Simulation summary

CeLaH₄ (R3̄m) by r2SCAN => density of states within about 0.2 eV of the Fermi level 0.428 states/eV per atom, spin polarisation near the Fermi level 30.99 %, largest spin moment on one atom 0.925 μB
CSi₃O₈ (Fmm2) by MACE-MPA-0 (machine-learned potential) (remark: without LO-TO splitting) => highest zone-center phonon frequency 1244 cm⁻¹